clean Ge(001)-2×1, reaction B2H6(g) → BH3* + BH3* (dissociative adsorption; the two halves go to neighbouring atoms of two dimers in one row) at whichever two nearby dimer atoms give the lowest path (bare Ge and bare Ge), 2.56 nm² cell / transition-state theory on HSE06-D3(BJ)//r2SCAN+rVV10 (remark: r2SCAN+rVV10 missed its lab check on barriers) / log10 of the reaction rate per free site in s⁻¹ from the gas at 1 Torr and 300 °C: -1.1 / log10 of the reaction rate per free site in s⁻¹ from the gas at 1 Torr and 400 °C: -0.4 / log10 of the reaction rate per free site in s⁻¹ from the gas at 1 Torr and 500 °C: 0.0 / common logarithm of the rate constant in s⁻¹ for going from an intermediate over the barrier at 300 °C: 4.4 / common logarithm of the rate constant in s⁻¹ for going from an intermediate over the barrier at 400 °C: 5.9 / common logarithm of the rate constant in s⁻¹ for going from an intermediate over the barrier at 500 °C: 6.9
α-quartz SiO2(0001) with 9.7 geminal silanols per nm², etch step (*O)SiF3 + PF3(g) → *OPF2 + SiF4(g) (PF3 breaking the last Si-O back bond; once the site has reacted with 1 HF), 1.44 nm² cell / transition-state theory on HSE06-D3(BJ)//r2SCAN+rVV10 with a ωB97M-V cluster correction (remark: r2SCAN+rVV10 missed its lab check on barriers) / log10 of the reaction rate per free site in s⁻¹ from the gas phase at 1 Torr and 25 °C: -39.8 / log10 of the reaction rate per free site in s⁻¹ from the gas phase at 1 Torr and 250 °C: -23.0 / log10 of the reaction rate per free site in s⁻¹ from the gas phase at 1 Torr and 600 °C: -13.9 / log10(k/s⁻¹) for barrier crossing from the adsorbed state at 25 °C: -31.5 / log10(k/s⁻¹) for barrier crossing from the adsorbed state at 250 °C: -13.8
Si(100)-2×1 fully terminated by H–Si–Si–H dimers, reaction Si-H* + AlMe2Cl → Si-Me* + AlHMeCl (ligand's swap with surface hydrogen), simulation cell of area 1.18 nm² / transition-state theory on r2SCAN+rVV10 (remark: not checked against measurements) / log10 of the reaction rate per free site (s⁻¹) from the gas phase at 1 Torr and 100 °C: -7.8 / log10 of the reaction rate per free site (s⁻¹) from the gas phase at 1 Torr and 200 °C: -6.2 / log10 of the reaction rate per free site (s⁻¹) from the gas phase at 1 Torr and 300 °C: -5.2 / log10 of the reaction rate per free site (s⁻¹) from the gas phase at 1 Torr and 400 °C: -4.5 / log10(k/s⁻¹) from the adsorbed state at 100 °C: -3.3 / log10(k/s⁻¹) from the adsorbed state at 200 °C: -0.3